DFT results

When the band of the O-H stretch of hydrogen-bonded OH bonded to Si (the higher in wavenumber of 2 such; 2 modes per cell) on amorphous SiO2 with 4.1 OH per nm² (1.5 nm² cell) is calculated with HSE06-D3(BJ) (remark: one small patch, and a learned potential made the glass), the mean length of the stretching bonds is 0.968 Å.

When the band of the antisymmetric Ge-H stretch of GeH3 bonded to Ge (4 modes per cell) at the reacting site after the step Ge2H6(g) → GeH3* + GeH3* (at neighbouring atoms of two dimers in one row (bare Ge and bare Ge)) on otherwise H-covered Si(001)-2×1 (2.4 nm² cell) is calculated with rev-vdW-DF2 (remark: the product may have lower forms), the mean length of the stretching bonds is 1.542 Å.